DFT results

MoNbTiSi<sub>5</sub> [P4/mmm], in the unit cell of TiNbMoAl<sub>5</sub> by SOGGA → mean density of states in a window of roughly ±0.2 eV centred on E<sub>F</sub> 0.982 states/eV per atom
Pt<sub>6</sub>VTa [Cmmm] by PET-OMat-S (machine-learned potential) → transverse wave speed c<sub>T</sub> in a polycrystalline solid 2.317 km s⁻¹, Debye temperature from elastic constants 310.1 K
Mg<sub>2</sub>K<sub>2</sub>Si<sub>2</sub>O<sub>7</sub> [P-31m] by DFT-r2SCAN → lowest zone-center optical phonon frequency (negative if imaginary) 135.3 1/cm
K<sub>2</sub>Rb<sub>2</sub>CsH<sub>5</sub> [C2/m] by DFT-HSE06 (remark: doubtful) → electron band mass 0.53 m_0